Calculated properties

Compound & Space group & Case & Theory & Remark & Result \\
\hline
C$_{3}$H$_{3}$IN$_{2}$O$_{3}$ & P2$_{1}$/m, monoclinic & - & r2SCAN+D4 & doubtful & hole effective mass (harmonic mean over directions) 2.100 mₑ \\
Li$_{2}$AgF$_{3}$ & P-3m1, trigonal & - & GGA-PBEsol & doubtful & hole effective mass (harmonic mean over directions) 2.867 mₑ \\
BiInO3 & Pna21 & +1.6% uniaxial strain along [010] & r²SCAN & doubtful & hole effective mass (harmonic mean over directions) 2.963 mₑ \\
PbGeIn$_{2}$F$_{10}$ & C2, monoclinic & - & PBEsol+D3(BJ) & - & hole effective mass (harmonic mean over directions) 3.836 mₑ \\
SrNb2S6 & P-31m & - & BLYP & - & hole effective mass (harmonic mean over directions) 0.718 mₑ \\
K2Ga2As3 & P21/c & +2.25% uniaxial strain along [100], other dimensions held & DFT-LDA & - & hole effective mass (harmonic mean over directions) 0.325 mₑ \\
C5H5NO3 & P-1 & - & HISS & doubtful & hole effective mass (harmonic mean over directions) 4.735 mₑ \\
perovskite KTaO$_{3}$ & - & (110) plane strained biaxially by +2% & DFT-LDA & doubtful & hole effective mass (harmonic mean over directions) 1.431 mₑ \\
K2NiF4-type Ca$_{2}$GeO$_{4}$ & - & - & GGA-PBEsol & - & hole effective mass (harmonic mean over directions) 1.224 mₑ \\
LiH3O2 & C2/m & -1.5% biaxial strain in the (001) plane & r2SCAN+D3(BJ) & doubtful & hole effective mass (harmonic mean over directions) 3.098 mₑ \\
SrHOCl & P63mc & +1.5% biaxial strain in the (11-20) plane & GGA-PBEsol & doubtful & hole effective mass (harmonic mean over directions) 1.886 mₑ \\
KMg$_{4}$PAs$_{2}$ & P4/mmm, tetragonal & at 3 GPa & r²SCAN & - & hole effective mass (harmonic mean over directions) 0.587 mₑ \\
HfZrGe$_{2}$O$_{8}$ & C2/m, monoclinic & - & GGA-PBEsol & - & hole effective mass (harmonic mean over directions) 1.670 mₑ; G$_{H}$ 111.3 GPa; VRH Young's modulus 286.3 GPa; polycrystalline Poisson's ratio ν (Hill average) 0.286; longitudinal wave speed c$_{L}$ in a polycrystal 7.383 km s⁻¹ \\
Bi$_{2}$OTe$_{2}$ & P4/nmm, tetragonal & at 2 GPa & TASK & - & hole effective mass (harmonic mean over directions) 0.419 mₑ \\
C$_{12}$H$_{14}$N$_{4}$O$_{2}$ & P2$_{1}$/c, monoclinic & at 3 GPa & HLE16 & doubtful & hole effective mass (harmonic mean over directions) 8.519 mₑ \\
H2CdF4 & C2/m & at 2.5 GPa & GGA-PBEsol & doubtful & hole effective mass (harmonic mean over directions) 2.976 mₑ \\
rhombohedral BN & - & +3% shear deformation between [1-100] and [11-20] & r2SCAN+rVV10 & doubtful & hole effective mass (harmonic mean over directions) 0.927 mₑ \\
Mg2Cd2HgTe5 & Cm & +2% biaxial strain in the (001) plane, other dimensions held & DFT-LDA & - & hole effective mass (harmonic mean over directions) 0.213 mₑ \\
alpha-Si$_{3}$N$_{4}$ & P31c, trigonal & +5.4% shear deformation between [0001] and [11-20] & r²SCAN & doubtful & hole effective mass (harmonic mean over directions) 1.373 mₑ \\
MgCu$_{2}$SiS$_{4}$ & Pmn2$_{1}$, orthorhombic & (100) plane strained biaxially by +0.75% & DFT-LDA & - & hole effective mass (harmonic mean over directions) 0.844 mₑ \\
BaPb$_{2}$P$_{2}$O$_{8}$ & R3m, rhombohedral & - & r²SCAN & - & hole effective mass (harmonic mean over directions) 2.285 mₑ \\
RbInI$_{4}$O$_{12}$ & C2, monoclinic & (001) plane strained biaxially by +0.5% & r²SCAN & doubtful & hole effective mass (harmonic mean over directions) 3.007 mₑ \\
Li$_{3}$NbO$_{4}$ & I-42m, tetragonal & - & GGA-PBEsol & doubtful & hole effective mass (harmonic mean over directions) 2.192 mₑ \\
Mg$_{5}$SeTe$_{4}$ & I-4, tetragonal & - & GGA-PBEsol & - & hole effective mass (harmonic mean over directions) 0.440 mₑ; G$_{H}$ 12.24 GPa; VRH Young's modulus 33.19 GPa; elastic constant C$_{11}$ 51.88 GPa; elastic constant C$_{12}$ 29.99 GPa \\
C$_{8}$H$_{12}$P$_{4}$ & P-1, triclinic & - & HSE06+D3(BJ) & doubtful & hole effective mass (harmonic mean over directions) 1.234 mₑ \\
β-cristobalite SiO$_{2}$ & I-42d, tetragonal & - & GLLB-SC & - & hole effective mass (harmonic mean over directions) 3.111 mₑ \\
Kr & Fm-3m & at 3 GPa & PBEsol+D3 & - & hole effective mass (harmonic mean over directions) 1.124 mₑ \\
epsilon-Bi$_{2}$O$_{3}$ & - & (001) plane strained biaxially by -1.2% & r²SCAN & - & hole effective mass (harmonic mean over directions) 0.794 mₑ; energy difference ΔE with respect to the unstrained lattice 2.047 meV per atom; mean in-plane normal stress in the tension-positive convention -1.190 GPa \\
BaLa2Nb2O9 & I4/mmm & - & r²SCAN & doubtful & hole effective mass (harmonic mean over directions) 1.763 mₑ \\
C$_{10}$H$_{6}$Te$_{2}$ & P-1, triclinic & (001) plane strained biaxially by -3.6% & r2SCAN+D4+SOC & - & hole effective mass (harmonic mean over directions) 1.597 mₑ \\
InAl$_{7}$As$_{7}$P & Cm, monoclinic & - & r²SCAN & - & hole effective mass (harmonic mean over directions) 0.307 mₑ \\
Lu2Hf2O7 & C2/m & - & GGA-PBEsol & - & hole effective mass (harmonic mean over directions) 1.656 mₑ; median energy of optical excitations 8.883 eV \\